Simulation summary

crystal & symmetry & functional & result \\
\hline
Tutton salt Rb$_{2}$Zn(SO$_{4}$)$_{2}$·6H$_{2}$O & - & r2SCAN+U+rVV10 & magnetic moment per atom 0.00 μB/atom \\
IrNaS$_{2}$ & R-3m & DFT (r2SCAN) & V/N 17.8 Å³/atom \\
Bi2FeGaO6 & R3 & hybrid DFT (HSE06) & computed bandgap energy 3.43 eV \\
InTi(100) & P4/mmm & DFT (r2SCAN) & E$_{surf}$ 1.51 J m⁻² \\
SnLi$_{2}$SiS$_{4}$ & I-42m & r2SCAN+rVV10 & computed bandgap energy 2.14 eV \\
GaGeAs & Imm2 & r2SCAN+rVV10 & G-modulus 49 GPa; Young modulus 120 GPa \\
RuNdSi$_{3}$ & I4mm & the RPA on formation and cohesion (on r2SCAN's orbitals) & RPA energy of formation ΔE$_{f}$ -0.60 eV per atom \\
GaZn$_{3}$Sr$_{4}$ & Pm & DFT (r2SCAN) & G-modulus 13 GPa; Young modulus 35 GPa \\